Simulation summary

distorted cubic TaN(100), bare, reaction MoO2(acac)2 → C10H13MoO6* + H* (by C-H scission, with the H going to the surface's N; MoO2(acac)2 = bis(acetylacetonato)dioxomolybdenum), in-plane cell area 1.54 nm² by r2SCAN+rVV10 (remark: other bonds change too; the ideal slab's distortion is peculiar to this cell) -> length of the new H-N bond in the product 1.02 Å